Simulation summary

r2SCAN+rVV10 gives monoclinic (P21/c) HfO2 with Y on 6.25% of the cation sites and Ta on 6.25% of the cation sites (stress-free, one quasi-random Hf28Y2Ta2O64 cell) (remark: not checked against measurements) a Hill bulk modulus of 183 GPa and a Hill shear modulus of 100 GPa.
transition-state theory on rev-vdW-DF2//r2SCAN+rVV10 predicts that the reaction SiCl2(g) + H* → SiHCl2* (insertion in a surface bond) at a surface Si atom on Si(111) surface with H termination (surface cell area 1.15 nm²) (remark: not checked against measurements) has a log10 of the rate constant of crossing the barrier in s⁻¹ (from the adsorbed state, 800 °C) of 9.6 and a log10 of the rate constant of crossing the barrier in s⁻¹ (from the adsorbed state, 1000 °C) of 10.0.